Simulation summary

Task: estimate the r2SCAN on HSE06 geometries result for Tc on Si's site in 4H-SiC in P63mc (4H polytype, charge +1, spin 1, on the quasi-cubic site of Si, about C3v symmetry, nucleus: C with 3 Si at 1.90 Å and 1 Tc at 1.99 Å, 1.99 Å from the atom with the most spin).
Answer: atomic spin population (Voronoi partitioning) 0.042 electrons

Q: What does DD-PBE0 on HSE06 geometries give for Sr at the Hf position next to W at the Hf position (Sr_{Hf}–W_{Hf}) in monoclinic hafnia in #14 (charge -2, spin 1, about C1 symmetry, nucleus: Hf with 7 O at 1.95 to 2.35 Å, 3.43 Å from the atom with the most spin)?
A: The atomic spin population (Voronoi partitioning) is 0.016 electrons.

Q: What does r2SCAN on HSE06 geometries give for a substitutional Ga dopant next to Cr at an interstitial site (Ga_{Si}–Crᵢ) in silicon (charge 0, spin 5/2, about C3v symmetry, nucleus: Cr with 9 Si at 2.50 to 2.76 Å and 1 Ga at 2.51 Å, part of the defect and with the most spin)?
A: The atomic spin population (Voronoi partitioning) is 3.739 electrons.

Task: estimate the PBEsol on HSE06 geometries result for Hf at the La position next to Zr at the La position (Hf_{La}–Zr_{La}) in A-type lanthana (charge +1, spin 1/2, about Cs symmetry, nucleus: La with 7 O at 2.39 to 2.83 Å, 5.09 Å from the atom with the most spin) (remark: this charge is never the stable one).
Answer: atomic spin population (Voronoi partitioning) 0.045 electrons

Q: What does r2SCAN on HSE06 geometries give for Sc on Al's site next to a vacancy of Al in wurtzite AlN in P63mc (charge 0, spin 3/2, about Cs symmetry, nucleus: Sc with 4 N at 2.00 to 2.11 Å, part of the defect, 4.44 Å from the atom with the most spin)?
A: The atomic spin population (Voronoi partitioning) is -0.004 electrons.

Q: What does HSE give for Pd at the Al position (Pd_{Al}) in alpha-aluminum oxide (charge 0, spin 1/2, about C1 symmetry, nucleus: Pd with 6 O at 1.98 to 2.14 Å, part of the defect and with the most spin)?
A: The atomic spin population (Voronoi partitioning) is 0.620 electrons, the p-orbital spin population in the atom's PAW sphere is -0.004 electrons and the d-projected spin magnetization within the atom's PAW sphere is 0.625 electrons.

Task: estimate the PBEsol on HSE06 geometries result for W at the Hf position next to the Hf vacancy (W_{Hf}–V_{Hf}) in HZO in #7 (polar orthorhombic phase, Hf and Zr in alternate (001) planes, charge -1, spin 1/2, about C1 symmetry, nucleus: Hf with 7 O at 2.02 to 2.29 Å, 3.26 Å from the atom with the most spin) (remark: this charge is never the stable one).
Answer: atomic spin population (Voronoi partitioning) -0.002 electrons

Task: estimate the HSE result for As on Ga's site next to O on As's site in zinc-blende GaAs in F-43m (charge 0, spin 1/2, about C3v symmetry, nucleus: As with 4 Ga at 2.45 to 2.48 Å, 8.31 Å from the atom with the most spin, mean of 6 alike) (remark: this charge is never the stable one; the cell is far too small for this state).
Answer: atomic spin population (Voronoi partitioning) 0.009 electrons, atomic s spin population ρs (PAW sphere) 0.003 electrons and p-orbital spin population in the atom's PAW sphere 0.002 electrons

Task: estimate the r2SCAN on HSE06 geometries result for Ta at the Zr position next to H at an interstitial site (Ta_{Zr}–Hᵢ) in monoclinic zirconium dioxide in #14 (charge +1, spin 1/2, about C1 symmetry, nucleus: Zr with 7 O at 2.05 to 2.26 Å, 3.54 Å from the atom with the most spin) (remark: this charge is never the stable one).
Answer: atomic spin population (Voronoi partitioning) 0.009 electrons

Q: What does HSE give for Sn at the Ge position next to the Si vacancy (Sn_{Ge}–V_{Si}) in zinc-blende SiGe (an ordered alloy, charge +1, spin 1/2, about Cs symmetry, nucleus: Si with 4 Ge at 2.40 Å, 6.09 Å from the atom with the most spin, mean of 2 alike) (remark: sensitive to the k-mesh)?
A: The atomic spin population (Voronoi partitioning) is 0.014 electrons, the atomic s spin population ρs (PAW sphere) is 0.001 electrons, the p-orbital spin population in the atom's PAW sphere is 0.005 electrons and the d-projected spin magnetization within the atom's PAW sphere is 0.001 electrons.

Task: estimate the DD-PBE0 on HSE06 geometries result for Te at the P position next to the Ga vacancy (Te_{P}–V_{Ga}) in gallium phosphide (charge +1, spin 3/2, about C3v symmetry, nucleus: P with 4 Ga at 2.35 to 2.38 Å, 6.68 Å from the atom with the most spin, mean of 3 alike) (remark: the ground state is unsure).
Answer: atomic spin population (Voronoi partitioning) 0.015 electrons

Task: estimate the HSE result for Ti at the Hf position next to the Si vacancy (Ti_{Hf}–V_{Si}) in zircon-type hafnium silicate (charge -3, spin 1/2, about Cs symmetry, nucleus: Hf with 8 O at 1.92 to 2.36 Å, 4.5 Å from the atom with the most spin).
Answer: atomic spin population (Voronoi partitioning) 0.002 electrons and d-projected spin magnetization within the atom's PAW sphere 0.002 electrons